Computed values

compound, symmetry, method, magnetic moment [μB/atom]
Ga2CoFe, P4/mmm, PBE, 0.09